Within LDA, monoclinic Al4 Fe3 in C2/m, monoclinic is found to have a density of states within about 0.4 eV of the Fermi level of 0.741 states/eV per atom, a spin polarisation near the Fermi level of -31.78 % and a largest spin moment on one atom of 1.715 μB. Within GGA-PBEsol, neutral antisite Zr on the Sn sublattice (Zr_Sn) in hexagonal Mn1 Sn2 Zr6 in P-62m, hexagonal (27-atom supercell) is found to have a density of states within about 0.4 eV of the Fermi level of 1.072 states/eV per atom. Within GGA-PBEsol, monoclinic As1 In3 Sb2 in Cm, monoclinic is found to have a density of states within about 0.4 eV of the Fermi level of 0.368 states/eV per atom. Ti-site Mo (Mo_Ti) (site 2 of 2) in orthorhombic Ga1 O1 Ti3 in Cmcm, orthorhombic (1/18 substitution) was studied in LDA, where its density of states within about 0.4 eV of the Fermi level equals 0.665 states/eV per atom.